Simulation summary

(0001)-oriented α-Al2O3 with a hydroxylated surface (15.3 bridging OH sites/nm²), band of the antisymmetric deformation of CH3 bonded to C (2 modes per cell) at the reacting site after the step O-H* + Ru(EtCp)2 → O-Ru(EtCp)* + EtCpH, slab model with a cell area of 1.4 nm²; r2SCAN+rVV10 (remark: such values missed their lab check in r2SCAN+rVV10; the product may have lower forms); harmonic wavenumber (intensity-weighted mean): 1499 cm-1; harmonic wavenumber with D in place of H: 1079 cm-1
otherwise H-covered Si(110), band of the antisymmetric deformation of SiH3 bonded to Si (2 modes per cell) at the reacting site after the step Si2H6(g) → Si2H5* + H* (at two bonded surface atoms (bare Si and bare Ge)), 1.3 nm² cell; rev-vdW-DF2 (remark: the product may have lower forms); harmonic wavenumber (intensity-weighted mean): 911 cm-1
α-cristobalite SiO2(101) surface with 4.9 single silanol groups per nm², band of the O-H stretch of hydrogen-bonded OH bonded to Hf and Si (one mode per cell) at the reacting site before the step O-HfBr3* + NH3 → O-HfBr2(NH2)* + HBr (earlier: HfBr4 binds at O-H and loses Br as HBr), slab model with a cell area of 1.6 nm²; rev-vdW-DF2 (remark: such values missed their lab check in r2SCAN+rVV10); harmonic wavenumber: 3368 cm-1
La2O3(0001) (hexagonal, hydroxylated, 10.0 OH/nm²), band of the O-H stretch of weakly hydrogen-bonded OH bonded to three La (one mode per cell) at the reacting site after the step O-H* + SiMe3(NMe2) → O-SiMe3* + HNMe2, slab model with a cell area of 1.2 nm²; rev-vdW-DF2 (remark: such values missed their lab check in r2SCAN+rVV10; one of several forms of this termination; the product may have lower forms); harmonic wavenumber: 3660 cm-1
β-Si3N4(0001) (NH2: 6.0 nm⁻², NH: 6.0 nm⁻²), band of the symmetric N-H stretch of NH2 bonded to Si (one mode per cell) at the reacting site after the step N-HfCl(NH2)2* + NH3 → N-Hf(NH2)3* + HCl (earlier: HfCl4 binds at N-H and loses Cl as HCl, then NH3 replaces the grafted group's Cl with NH2, releasing HCl (twice)), slab model with a cell area of 1.5 nm²; rev-vdW-DF2 (remark: such values missed their lab check in r2SCAN+rVV10; the product may have lower forms); harmonic wavenumber: 3366 cm-1
amorphous InGaZnO4 with 6.9 OH per nm², band of the Si-H stretch of SiH3 bonded to O (the 2nd highest in wavenumber of 3 such; one mode per cell) at the reacting site after the step O-H* + SiH3(NiPr2) → O-SiH3* + HNiPr2, 1.2 nm² cell; PBEsol (remark: such values missed their lab check in r2SCAN+rVV10; one small patch, and a learned potential made the glass; the product may have lower forms); harmonic wavenumber: 2115 cm-1
uncovered (111) face of iridium, band of the rock of CH3 bonded to C (mixed with the bend of CH bonded to two C and Ir; 3 modes per cell) at the reacting site after the step Pt(MeCp)Me3 → Pt(MeCp)Me2* + Me*, slab model with a cell area of 1.0 nm²; PBEsol (remark: such values missed their lab check in r2SCAN+rVV10; other bonds also changed, which the equation doesn't show; the product may have lower forms); harmonic wavenumber (intensity-weighted mean): 961 cm-1
clean GaN (10-10), band of the antisymmetric Ga-N stretch of NH bonded to three Ga (2 modes per cell) at the reacting site after the step H2O(g) → OH* + H* (at two bonded surface atoms (bare Ga and bare N)), slab model with a cell area of 1.3 nm²; PBEsol (remark: the product may have lower forms; less sure, as it couples to atoms that were held); harmonic wavenumber (intensity-weighted mean): 572 cm-1
bare Mo(110), band of the bend of OH bonded to three Mo (the higher in wavenumber of 2 such; one mode per cell) at the reacting site before the step OH* → O* + H* (earlier: OH is adsorbed alone), 1.1 nm² cell; r2SCAN+rVV10 (remark: such values missed their lab check in r2SCAN+rVV10); harmonic wavenumber: 599 cm-1; harmonic wavenumber with D in place of H: 457 cm-1
a-HfO2 with 6.7 surface OH sites per nm², band of the O-H stretch of hydrogen-bonded OH bonded to Hf (one mode per cell) at the reacting site before the step O-H* + HfCl4 → O-HfCl3* + HCl, slab model with a cell area of 1.2 nm²; rev-vdW-DF2 (remark: such values missed their lab check in r2SCAN+rVV10; one small patch, and a learned potential made the glass); harmonic wavenumber: 3514 cm-1
Ge(111), with one H on each top Ge atom, band of the skeletal bend at Mo bonded to Cl, Ge and two O (one mode per cell) at the reacting site after the step Ge-H* + MoO2Cl2 → Ge-MoO2Cl* + HCl, 1.2 nm² cell; rev-vdW-DF2 (remark: the product may have lower forms); harmonic wavenumber: 314 cm-1
uncovered (0001) face of ruthenium, band of the rock of CH3 bonded to C (the 2nd highest in wavenumber of 5 such; 2 modes per cell) at the reacting site after the step SiH3(NiPr2) → SiH3* + NiPr2*, slab model with a cell area of 1.0 nm²; rev-vdW-DF2 (remark: such values missed their lab check in r2SCAN+rVV10; the product may have lower forms); harmonic wavenumber (intensity-weighted mean): 1100 cm-1
bare monoclinic ZrO2 (-111) slab, band of the rock of CH3 bonded to Si (the higher in wavenumber of 2 such; 3 modes per cell) at the reacting site after the step SiMe3(NMe2) → SiMe3* + NMe2*, slab model with a cell area of 1.3 nm²; PBEsol (remark: such values missed their lab check in r2SCAN+rVV10; the product may have lower forms); harmonic wavenumber (intensity-weighted mean): 819 cm-1
uncovered (100) face of copper, band of the skeletal bend at N bonded to two C and two Cu (mixed with the rock of CH3 bonded to N; symmetric Cu-N stretch of N bonded to two C and two Cu; one mode per cell) at the reacting site after the step SiMe3(NMe2) → SiMe3* + NMe2*, slab model with a cell area of 1.0 nm²; r2SCAN+rVV10 (remark: such values missed their lab check in r2SCAN+rVV10; the product may have lower forms); harmonic wavenumber: 489 cm-1; harmonic wavenumber with D in place of H: 420 cm-1